| formula | space group | system | functional | remark | result |
|---|---|---|---|---|---|
| C$_{4}$H$_{2}$N$_{2}$Se$_{4}$ | P2$_{1}$/c, no. 14 | external pressure of 4.5 GPa | DFT-LDA | - | DOS within ~0.4 eV of E$_{F}$ 0.252 states/eV per atom |
| LaBi$_{2}$ | Cmce, no. 64 | - | DFT (PBEsol) | - | DOS within ~0.4 eV of E$_{F}$ 0.499 states/eV per atom; energy relative to the Cmcm phase 28.24 meV/atom |
| AgRu$_{2}$Al$_{3}$In | Amm2, no. 38 | - | HSE06 hybrid DFT | - | DOS within ~0.4 eV of E$_{F}$ 0.218 states/eV per atom |
| Ti$_{4}$SiC$_{3}$ MAX phase | - | - | DFT (PBEsol) | - | DOS within ~0.4 eV of E$_{F}$ 0.268 states/eV per atom |
| TaMoW$_{2}$Co$_{8}$ | P3m1, no. 156 | - | r2SCAN meta-GGA | doubtful: the average over energy may be far from the value at the Fermi level itself, and can even change the other way | DOS within ~0.4 eV of E$_{F}$ 1.386 states/eV per atom |
| ordered ZrPtSe$_{2.5}$Te$_{1.5}$ | Pm, no. 6 | ε_[100] = +1.6%, uniaxial | DFT-LDA | - | DOS within ~0.4 eV of E$_{F}$ 0.292 states/eV per atom |
| Zn$_{3}$Mg$_{3}$Se$_{5}$Te | C2/m, no. 12 | - | DFT-LDA | - | DOS within ~0.4 eV of E$_{F}$ 0.224 states/eV per atom |
| ZrAuIn | P-43m, no. 215 | - | DFT (PBEsol) | - | DOS within ~0.4 eV of E$_{F}$ 0.810 states/eV per atom; energy relative to the ordered F-43m structure 283.0 meV/atom |
| Zr2NbReS8 | Imm2 | +1.5% uniaxial strain along [001] | r2SCAN meta-GGA | - | DOS within ~0.4 eV of E$_{F}$ 0.274 states/eV per atom |
| Pt$_{2}$CoRu$_{5}$Al$_{8}$ | I4/mmm, no. 139 | +2% (100) biaxial strain | DFT (PBEsol) | - | DOS within ~0.4 eV of E$_{F}$ 0.536 states/eV per atom; strain energy 12.74 meV/atom; direction-averaged in-plane stress σ$_{ip}$ (positive for tension) 7.534 GPa |
| Cd$_{6}$Se$_{5}$Te | P-3m1, no. 164 | - | HSE06 hybrid DFT | - | DOS within ~0.4 eV of E$_{F}$ 0.086 states/eV per atom |
| Hg$_{6}$Se$_{5}$Te | P-3m1, no. 164 | constrained to the Sn$_{6}$Se$_{5}$Te lattice | TASK | doubtful | DOS within ~0.4 eV of E$_{F}$ 0.424 states/eV per atom |
| Ti$_{3}$Co$_{2}$Si$_{3}$ | Cmcm, no. 63 | ε_[010] = +1.2%, uniaxial | DFT (PBEsol) | - | DOS within ~0.4 eV of E$_{F}$ 0.787 states/eV per atom; strain energy 1.042 meV/atom; stress along the uniaxial loading direction (positive for tension) 2.386 GPa |
| FeAl$_{5}$Cd | Ama2, no. 40 | - | DFT-LDA | - | DOS within ~0.4 eV of E$_{F}$ 0.339 states/eV per atom |
| TiNbAl$_{6}$ | Cmmm, no. 65 | - | r2SCAN meta-GGA | - | DOS within ~0.4 eV of E$_{F}$ 0.305 states/eV per atom |
| WCr2PtC | P4/mmm | on the lattice of WCr2PtN | WC | - | DOS within ~0.4 eV of E$_{F}$ 0.865 states/eV per atom; largest on-site spin moment 1.367 μB |
| HfTiCo2B6 | C2/m | - | OFR2 | - | DOS within ~0.4 eV of E$_{F}$ 0.256 states/eV per atom |
| PuCo2Si2 | Fmmm | +1.5% uniaxial strain along [100] | DFT (PBEsol) | - | DOS within ~0.4 eV of E$_{F}$ 1.760 states/eV per atom; largest on-site spin moment 4.637 μB; strain energy 2.628 meV/atom; stress along the uniaxial loading direction (positive for tension) 3.893 GPa |
| ordered CuGaSe$_{0.5}$Te$_{1.5}$ | Amm2, no. 38 | - | r2SCAN meta-GGA | - | DOS within ~0.4 eV of E$_{F}$ 0.181 states/eV per atom; energy relative to the ordered C2 structure 67.74 meV/atom |
| Hf$_{3}$Mo$_{4}$N$_{7}$ | C2/m, no. 12 | - | r2SCAN+SOC | - | DOS within ~0.4 eV of E$_{F}$ 0.414 states/eV per atom |
| WPt$_{4}$SSe$_{9}$ | P3m1, no. 156 | - | MS1 | - | DOS within ~0.4 eV of E$_{F}$ 0.212 states/eV per atom |
| PuPd$_{2}$Si$_{2}$ | I4/mmm, no. 139 | - | DFT (PBEsol) | - | DOS within ~0.4 eV of E$_{F}$ 1.683 states/eV per atom |
| ScTi$_{3}$Bi$_{2}$P$_{2}$ | P-3m1, no. 164 | P3m1-ordered, unlike-pair fraction 2% | DFT-LDA | doubtful: a label or description may not fit the structure that was computed | DOS within ~0.4 eV of E$_{F}$ 0.605 states/eV per atom |
| Mo2WPt6Cu3 | Cmmm | +2% biaxial strain in the (001) plane, other dimensions held | r2SCAN meta-GGA | - | DOS within ~0.4 eV of E$_{F}$ 0.555 states/eV per atom; strain energy 18.37 meV/atom; direction-averaged in-plane stress σ$_{ip}$ (positive for tension) 9.566 GPa |